DFT results

formula	symmetry	functional	result
trigonal RbPbLu4Te4	P-3m1, No. 164	DFT (r2SCAN)	formation energy per atom -1.20 eV/atom
orthorhombic NbCoB	Pnma, No. 62	DFT (r2SCAN)	rigidity modulus 160 GPa; E 400 GPa
ZnMoN2	P63/mmc	DFT (r2SCAN)	average volume per atom 9.9 A^3/atom
cubic Tl2CuFeF6	Fm-3m, No. 225	r2SCAN+rVV10	formation energy per atom -2.11 eV/atom
tetragonal BaTiF6 (barium fluorotitanate)	P42/mcm, No. 132	the learned potential PET-MAD, at its own relaxed structure and not DFT's	MLIP-relaxed volume 15.82 A^3/atom; MLIP formation energy (MLIP-relaxed structures) -3.955 eV/atom; MLIP energy above competing phases (MLIP-relaxed structures) 42 meV per atom
rhombohedral Sr2Lu2Hg3O8	R-3m, No. 166	DFT (r2SCAN)	ε_elec from r2SCAN 3.95
orthorhombic Li3(BH4)I2	Cmc21, No. 36	DFT (PBE)	average volume per atom 18.4 A^3/atom
alpha-caesium chromium triiodide	-	DFT (PBE)	average volume per atom 41.0 A^3/atom
MoMnSn4	I422	DFT (r2SCAN)	ρ_calc 8.31 g/cm³; ΔE vs. competing phases 57 meV per atom; cohesive energy Ec 3.61 eV/atom; DOS at EF 0.53 per eV per atom
orthorhombic GdCuGa	Pnma, No. 62	DFT (r2SCAN)	rigidity modulus 41 GPa; E 105 GPa
orthorhombic TlInSi2Se6	Fdd2, No. 43	hybrid DFT (HSE06)	theoretical minimum direct band gap 2.72 eV
strontiohurlbutite (SrBe2(PO4)2)	-	DFT (r2SCAN)	net magnetic moment μ 0.00 μB/atom